Crystal  System  Functional  Result
[ZrCl₃(H₂O)₄]⁺ dissolved in water  pentagonal-bipyramidal environment, total spin 0  B3LYP-D4/C-PCM with no outer waters  d_min(Zr–Cl) 2.445 angstrom; max. Zr-Cl bond distance 2.476 angstrom; min. Zr–water bond length 2.232 angstrom; longest Zr–water bond distance 2.299 angstrom
[ZrCl₂(OH)₃(H₂O)]− in water  S = 0 state in an octahedral environment  B3LYP-D4/C-PCM with no outer waters  d_min(Zr–Cl) 2.588 angstrom; max. Zr-Cl bond distance 2.604 angstrom; length of the shortest Zr–OH bond 2.004 angstrom; longest Zr–O(hydroxo) distance 2.026 angstrom; Zr–O(H2O) bond length 2.359 angstrom
[ZrCl₃(OH)₂(H₂O)]− in water  S = 0 state in an octahedral environment  B3LYP-D4/C-PCM with no outer waters  d_min(Zr–Cl) 2.530 angstrom; max. Zr-Cl bond distance 2.577 angstrom; length of the shortest Zr–OH bond 1.965 angstrom; longest Zr–O(hydroxo) distance 1.987 angstrom; Zr–O(H2O) bond length 2.359 angstrom